pristine Cu2O(111), surface Cu atom (bonded to O, and to O of the adsorbate; 0.6 Å below the adsorbate-free surface's top heavy atom) beside reacted MeSO3H (split into CH3O3S (on Cu) and H (on O)), surface coverage 0.81 nm⁻² by PBEsol ΔSCF on r²SCAN+rVV10 geometries (remark: its lab check passed, but had no case like this; another termination may be more stable; the surface is metastable, as it has a lower form; includes a rearrangement of the slab; other products may be lower; less sure for a transition metal in a compound) -> core-level Cu 2p3/2 binding-energy shift (relative to the substrate's own line) 0.20 eV